- bilayer of GaSe-type Ga2SeTe (Te-Ga-Ga-Se from the bottom) on ZrSe2 in AbC BaaB stacking, stacking sequence read from the bottom up, capital letters denote anions, lattice-matched by strain: optB86b-vdW (remark: not checked against measurements; rough, as the gap is nearly or fully closed; sensitive to the choice of valence shells) energy relative to AbC AccA stacking 23.11 meV per unit cell, perpendicular distance between facing atomic planes of neighbouring layers 3.307 angstrom
- a bilayer of GaSe-type Ga2SSe (Se-Ga-Ga-S from the bottom) on PtSe2 with its upper layer shifted 5/6 of the cell's long diagonal from AbC CbbC stacking, sites lettered from the bottom, anions in capitals, strained to a common lattice, AbC AccA is at 1/3: r2SCAN+rVV10 (remark: not checked against measurements) energy relative to AbC AccA stacking 45.14 meV per unit cell, perpendicular distance between facing atomic planes of neighbouring layers 3.603 angstrom, Δφ (electrostatic potential in vacuum, above minus below) -127.2 mV
- bilayer of GaSe-type GaInS2 (S-In-Ga-S from the bottom) on ZrS2 in AbC BaaB stacking, stacking sequence read from the bottom up, capital letters denote anions, lattice-matched by strain: LDA (remark: not checked against measurements) energy relative to AbC AccA stacking 21.11 meV per unit cell, perpendicular distance between facing atomic planes of neighbouring layers 2.916 angstrom, Δφ (electrostatic potential in vacuum, above minus below) 357.5 mV, rigid-layer shear mode frequency 12.1 cm^-1, interlayer breathing mode frequency in the rigid-layer approximation 33.1 cm^-1
- antiparallel bilayer of GaSe-type AlS on PtS₂ in AbC BaaB stacking, stacking sequence read from the bottom up, capital letters denote anions, lattice-matched by strain: LDA (remark: not checked against measurements) energy relative to AbC AccA stacking 5.59 meV per unit cell, perpendicular distance between facing atomic planes of neighbouring layers 2.926 angstrom, Δφ (electrostatic potential in vacuum, above minus below) 176.5 mV, rigid-layer shear mode frequency 20.6 cm^-1, interlayer breathing mode frequency in the rigid-layer approximation 36.2 cm^-1
- a bilayer of GaSe-type Ga2SeTe (Se-Ga-Ga-Te from the bottom) on SnSe2 in AbC BaaB stacking, sites lettered from the bottom, anions in capitals, strained to a common lattice: LDA (remark: not checked against measurements; rough, as the gap is nearly or fully closed) energy relative to AbC AccA stacking -0.25 meV per unit cell, perpendicular distance between facing atomic planes of neighbouring layers 2.887 angstrom, Δφ (electrostatic potential in vacuum, above minus below) 549.1 mV, rigid-layer shear mode frequency 16.8 cm^-1, interlayer breathing mode frequency in the rigid-layer approximation 25.9 cm^-1
- bilayer of GaSe-type GaInSe2 (Se-In-Ga-Se from the bottom) on ZrSe2 in AbC BaaB stacking, stacking sequence read from the bottom up, capital letters denote anions, lattice-matched by strain: HSE06-D3(BJ) on r2SCAN+rVV10 geometries (remark: not checked against measurements; sensitive to the layer spacing, which this method didn't relax) energy relative to AbC AccA stacking 20.40 meV per unit cell